First-principles data

Al(CH₃CH(CH₂)CH₃)F(ads) → Al(CH₃CH(CH₂)CH₃)(ads) + F(ads) on D0₂₃ ZrAl₃(110) (Al-terminated) by rev-vdW-DF2 -> stretched Al-F bond length in the TS geometry (bond breaking) 3.42 Å, magnitude of the TS imaginary frequency with the slab atoms held fixed 76 1/cm, net adsorbate charge at the transition state from Bader analysis -0.98 e, ZPE correction to Ea,fwd -0.02 eV